Simulation summary

CaYbPBr in #160 / r2SCAN+rVV10 / reflectance (450 nm): 25 % / reflectance (550 nm): 21 % / reflectance (633 nm): 18 % / reflectance (650 nm): 17 %
Sc$_4$BiSb$_2$Te in #10 / r2SCAN+rVV10 / reflectance (450 nm): 42 % / reflectance (550 nm): 42 % / reflectance (633 nm): 40 % / reflectance (650 nm): 39 %
Zr$_4$ZnIn in #12 / DFT-r2SCAN / reflectance (450 nm): 55 % / reflectance (550 nm): 49 % / reflectance (633 nm): 52 % / reflectance (650 nm): 52 %
PdAuZn in #107 / DFT-r2SCAN / reflectance (450 nm): 55 % / reflectance (550 nm): 63 % / reflectance (633 nm): 73 % / reflectance (650 nm): 75 %
Mg3Rh4As in I4/mmm / DFT-r2SCAN / reflectance (450 nm): 53 % / reflectance (550 nm): 55 % / reflectance (633 nm): 56 % / reflectance (650 nm): 56 %
Sc3Ru3GaGe2 in P-62m / DFT-r2SCAN / reflectance (450 nm): 47 % / reflectance (550 nm): 48 % / reflectance (633 nm): 53 % / reflectance (650 nm): 53 %
Th$_3$Pt$_4$Al$_4$ in #71 / DFT-r2SCAN / reflectance (450 nm): 50 % / reflectance (550 nm): 50 % / reflectance (633 nm): 51 % / reflectance (650 nm): 51 %
Pd$_2$SnTe$_3$ in #164 / r2SCAN+rVV10 / reflectance (450 nm): 64 % / reflectance (550 nm): 69 % / reflectance (633 nm): 70 % / reflectance (650 nm): 70 %
Sr$_2$Cu$_3$Ga$_5$ in #72 / DFT-r2SCAN / reflectance (450 nm): 53 % / reflectance (550 nm): 68 % / reflectance (633 nm): 69 % / reflectance (650 nm): 69 %
La$_2$NiCu$_3$Sb$_4$ in #115 / DFT-r2SCAN / reflectance (450 nm): 46 % / reflectance (550 nm): 55 % / reflectance (633 nm): 56 % / reflectance (650 nm): 57 %
Mg$_3$RhBi in #51 / DFT-r2SCAN / reflectance (450 nm): 54 % / reflectance (550 nm): 51 % / reflectance (633 nm): 54 % / reflectance (650 nm): 55 %
Y$_3$Sn$_2$Si$_2$ in #12 / DFT-r2SCAN / reflectance (450 nm): 47 % / reflectance (550 nm): 47 % / reflectance (633 nm): 49 % / reflectance (650 nm): 49 %
Y$_3$ScSe$_4$ in #65 / DFT-r2SCAN / reflectance (450 nm): 15 % / reflectance (550 nm): 52 % / reflectance (633 nm): 73 % / reflectance (650 nm): 76 %
BaRh$_2$GaAs in #107 / DFT-r2SCAN / reflectance (450 nm): 44 % / reflectance (550 nm): 42 % / reflectance (633 nm): 51 % / reflectance (650 nm): 53 %
Ag$_5$Zn$_4$Sn in #123 / DFT-r2SCAN / reflectance (450 nm): 73 % / reflectance (550 nm): 75 % / reflectance (633 nm): 80 % / reflectance (650 nm): 82 %
Ni5Ga2Te4 in P-3m1 / r2SCAN+rVV10 / reflectance (450 nm): 51 % / reflectance (550 nm): 49 % / reflectance (633 nm): 51 % / reflectance (650 nm): 53 %